## K$_{2}$PbBr$_{4}$ (space group C2/m, No. 12)
rev-vdW-DF2 results
computed E$_{g}$^dir: 2.905 eV

## Cu$_{2}$CdSnSeTe$_{3}$ (space group Cm, No. 8), ε_[100] = -1%, uniaxial
r²SCAN results
remark: doubtful: the gap is so narrow that the bands may be crossed or inverted
computed E$_{g}$^dir: 0.123 eV

## rhombohedral perovskite BiAlO$_{3}$
GW (G0W0 from HSE06) results
computed E$_{g}$^dir: 4.452 eV

## Ag4HgGe2S7 (space group Cc)
HSE06 results
computed E$_{g}$^dir: 1.732 eV